First-principles data

CaF2 [Fm-3m], +3% biaxial strain in the (110) plane / r2SCAN / effective mass of electrons: 0.56 m_0
hexagonal TiCuAg [P6/mmm] / PBEsol / formation energy per atom: 0.02 eV atom⁻¹
Fe3Rh [Fm-3m] / PBEsol / C12: 158.8 GPa / C44: 110.4 GPa / max. atomic spin moment ms: 2.795 μB / VRH Poisson's ratio: 0.306 / isotropic aggregate VP: 5.932 km s⁻¹ / polycrystalline shear wave velocity: 3.136 km s⁻¹
TiMn2B4 [Immm] / MS-PBEl / calculated band gap: 0.00 eV
hexagonal PuAu5 [P6/mmm] / SCAN+rVV10 / atomic volume: 19.9 Å3/atom
orthorhombic W2Mo3Ni [Pmmm] / r²SCAN+rVV10 / formation energy per atom: 0.38 eV atom⁻¹
trigonal ZrMo2Si3C6 [P3m1] / LDA / near-Fermi-level density of states (DOS, window half-width ≈ 0.4 eV): 0.325 states/eV per atom
orthorhombic ordered NiS0.5Se0.5 [Cmmm] / rMGGAC (remark: doubtful: the run may have ended in a false, metastable or unconverged electronic or spin state) / near-Fermi-level density of states (DOS, window half-width ≈ 0.4 eV): 0.455 states/eV per atom
wurtzite germanium carbide / PBEsol / calculated band gap: 2.27 eV
trigonal Nb3TeI7 [P3m1] / LDA / calculated smallest valence-to-conduction band gap at the same k-point: 0.412 eV
VRuPdSi3 [Pmm2] / MACE-MPA-0 (machine-learned potential) / softest optical mode frequency at q = 0 (negative if unstable): 95.38 cm^-1
tetragonal CsRbK2Ca4Bi4 [I4mm] / HSE06 / density ρ: 4.160 g/cm3 / mean NN distance: 3.410 angstrom / lattice constant a: 7.715 angstrom / unit-cell parameter c: 17.34 angstrom / mean distance between the bismuth site and the 4 closest atoms: 3.238 angstrom
ZrSeTe [P3m1], +1.2% biaxial strain in the (0001) plane / rev-vdW-DF2 / near-Fermi-level density of states (DOS, window half-width ≈ 0.2 eV): 0.256 states/eV per atom / elastic strain energy: 2.600 meV atom⁻¹ / ⟨σ∥⟩ (tension positive): 1.223 GPa
hexagonal MgCdCu3Al [P6_3mc] / r2SCAN / calculated band gap: 0.00 eV
rhombohedral RuCo3Ag [R3m] / r2SCAN / net magnetic moment μ: 1.35 μ_B/atom
RbUF6 [R-3] / PBEsol / modulus of rigidity (Hill average): 6.51 GPa / isotropic Young's modulus in the Voigt–Reuss–Hill (VRH) scheme: 16.27 GPa / C11: 26.70 GPa / C12: 8.71 GPa / C13: 2.72 GPa / C33: 18.87 GPa